Formula  Symmetry  System  Functional  Remark  Result
Zr3AlC2 MAX phase  P63/mmc  Y substituting for Zr (6-fold site), 1 in 18  HISS  -  N(E) within ~0.4 eV of E_F 0.214 states/eV per atom
orthorhombic TaRhGe  Pnma  -  r²SCAN  -  N(E) within ~0.4 eV of E_F 0.338 states/eV per atom
trigonal WTiSiC₃  P3m1  Ge-for-C substitution (Ge_{C}) (next to 1 Ti and 3 W), 1 of 12 replaced  r²SCAN  -  N(E) within ~0.4 eV of E_F 0.313 states/eV per atom
trigonal Mg₃LaAl₈  P3  -  HSE06  -  N(E) within ~0.4 eV of E_F 0.346 states/eV per atom
SrNi2Sb2  P4/nmm  neutral Ni vacancy (4-fold site), 30-atom cell  r2SCAN+rVV10  -  N(E) within ~0.4 eV of E_F 0.567 states/eV per atom
tetragonal V₂CoGa  P4/mmm  neutral antisite Co on the Ga sublattice (Co_{Ga}), 32 atoms per supercell  r²SCAN  -  N(E) within ~0.4 eV of E_F 0.988 states/eV per atom
monoclinic La₂Pt₂Ge₃  P2₁/m  Y-for-La substitution (Y_{La}) (9-fold site), 1 of 8 replaced  r²SCAN  -  N(E) within ~0.4 eV of E_F 0.389 states/eV per atom
Hf4ZnC2Sb  P-6m2  Ta substituting for Hf (site 1 of 2), 1 in 16  r²SCAN  -  N(E) within ~0.4 eV of E_F 0.440 states/eV per atom
monoclinic Sb₃AsTe₃  C2/m  neutral antisite Te on the Sb sublattice (Te_{Sb}) (site 3 of 3), 42 atoms per supercell  r2SCAN+D3(BJ)+SOC  -  N(E) within ~0.4 eV of E_F 0.226 states/eV per atom
tetragonal Nb₅Te₄  I4/m  N-for-Te substitution (N_{Te}), 1 of 12 replaced  r²SCAN  -  N(E) within ~0.4 eV of E_F 0.543 states/eV per atom
triclinic Fe₂Bi₅O₁₂  P1̄  Se-for-O substitution (Se_{O}) (site 3 of 4), 1 of 24 replaced  r2SCAN+rVV10  not the ground state; doubtful: the cells may differ in a second way, such as a distortion that only some of them made, so their differences needn't come from the stated change  N(E) within ~0.4 eV of E_F 0.107 states/eV per atom; electron spin polarization in an energy window around E_F -10.25 %; maximum local spin moment 3.168 Bohr magnetons
A15 V₃Au  -  As-for-vanadium substitution (As_{V}), 1 of 24 replaced  r2SCAN+SOC  -  N(E) within ~0.4 eV of E_F 1.215 states/eV per atom
trigonal HfZrTi₄N₆  P3m1  neutral Ti vacancy (V_{Ti}) (site 3 of 4), 48 atoms per supercell  r2SCAN+SOC  -  N(E) within ~0.4 eV of E_F 0.354 states/eV per atom
tetragonal MgIn₈  I4/mmm  Sn-for-Mg substitution (Sn_{Mg}), 1 of 4 replaced  r²SCAN  -  N(E) within ~0.4 eV of E_F 0.437 states/eV per atom
trigonal Mn₃Se₄Te₂  P3m1  neutral Se vacancy (V_{Se}) (site 1 of 4), 36 atoms per supercell  r2SCAN+rVV10  -  N(E) within ~0.4 eV of E_F 0.332 states/eV per atom; electron spin polarization in an energy window around E_F 73.25 %; total magnetic moment per cell 38.7 Bohr magnetons; maximum local spin moment 3.858 Bohr magnetons
A15 Mo₃Al  -  Mg-for-Al substitution (Mg_{Al}), 1 of 8 replaced  HISS  -  N(E) within ~0.4 eV of E_F 0.326 states/eV per atom
tetragonal ordered Zr₀.₅Ti₁.₅Ru  P4/mmm  Mg-for-Ti substitution (Mg_{Ti}) (13-fold site), 1 of 12 replaced  r²SCAN  -  N(E) within ~0.4 eV of E_F 0.698 states/eV per atom
orthorhombic Pt₃Ge₂  Cmcm  -  HSE06  -  N(E) within ~0.4 eV of E_F 0.316 states/eV per atom
monoclinic ordered CoSn₀.₅Ge₀.₅  P2₁/c  -  r²SCAN  -  N(E) within ~0.4 eV of E_F 0.762 states/eV per atom; isotropic shear modulus μ (Hill approximation) 64.59 GPa; aggregate Young's modulus Y (VRH) 168.6 GPa; ν_H 0.305; isotropic aggregate V_P 5.109 km s⁻¹; polycrystalline shear wave velocity 2.707 km s⁻¹
orthorhombic PdIn₂  Fddd  -  BEEF-vdW  -  N(E) within ~0.4 eV of E_F 0.362 states/eV per atom
tetragonal MgGa₆Al  P4/mmm  -  HSE06  -  N(E) within ~0.4 eV of E_F 0.321 states/eV per atom
G-phase Ti₆Co₇Al₁₆  -  Sc-for-Ti substitution (Sc_{Ti}), 1 of 6 replaced  r²SCAN  -  N(E) within ~0.4 eV of E_F 0.551 states/eV per atom; electron spin polarization in an energy window around E_F -10.99 %; total magnetic moment per cell 4.28 Bohr magnetons; maximum local spin moment 0.459 Bohr magnetons
Ni2Ge  P63/mmc  Al substituting for Ni (14-fold site), 4.17% Al  MS0  -  N(E) within ~0.4 eV of E_F 0.516 states/eV per atom
cubic Cu₃AsSe₄  P4̄3m  -  LDA  -  N(E) within ~0.4 eV of E_F 0.461 states/eV per atom